Computed values

When the reaction Ru(dmbd)(CO)3 → C9H9O3Ru* + H* (by C-H scission; Ru(dmbd)(CO)3 = tricarbonyl(2,3-dimethylbutadiene)ruthenium) at a full inhibitor layer of trimethoxy(propyl)silane (bound by Si(nPr)(OMe)3 → SiC6H15O3* + ½ H2; 1.9 per nm²) on clean Ru(0001) (1.57 nm² supercell) is calculated with r²SCAN+rVV10 (remark: an unconfirmed saddle; the inhibitors move aside, over an unknown barrier), the atoms-in-molecules (AIM) charge of the reacting Ru atom at the transition state is 0.07 e, the atoms-in-molecules (AIM) charge of the reacting C atom at the transition state is -0.15 e and the atoms-in-molecules (AIM) charge of the reacting H atom at the transition state is -0.05 e.